DFT (r2SCAN) run on Ba₂P [I4₁/amd, no. 141], using the Sr₂P cell parameters finished: ρλ figure of merit for c-axis transport = 70.12 10⁻¹⁶ Ω m²
WC run on chalcostibite copper antimony disulfide [Pnma, no. 62], biaxially strained by -1.6% in the (001) plane finished: strain-induced change in total energy = 3.354 meV atom⁻¹, direction-averaged in-plane stress σip (positive for tension) = -1.682 GPa
DFT (r2SCAN) run on InCdGaF₆ [P312, no. 149], biaxially strained by +1.2% in the (0001) plane finished: lowest optical phonon frequency at Γ (imaginary shown as negative) = 52.44 1/cm, average high-frequency dielectric constant = 2.654, long-wavelength refractive index n∞ averaged over polarisation directions = 1.629, refractive index difference ne − no = -0.006
DFT (r2SCAN) run on Ba₃MgGe₂ [Pn3̄m, no. 224] finished: theoretical band gap Eg = 0.00 eV
PET-OMAD-S (machine-learned potential) run on La₄InAgS₈ [F4̄3m, no. 216] finished: bulk modulus B = 54 GPa
DFT (r2SCAN) run on bismuth indate [Pna2₁, no. 33], biaxially strained by +1.2% in the (001) plane finished: strain-induced change in total energy = 2.342 meV atom⁻¹, direction-averaged in-plane stress σip (positive for tension) = 2.218 GPa
optB88-vdW run on W₂CSi [Pmn2₁, no. 31] finished: mean density of states in a window of roughly ±0.2 eV centred on EF = 0.484 states/eV per atom
PET-MAD-S 1.6+D3(BJ) (machine-learned potential) run on BiSAt [P21/m], +4.5% uniaxial strain along [100], other dimensions held finished: lowest optical phonon frequency at Γ (imaginary shown as negative) = 33.30 1/cm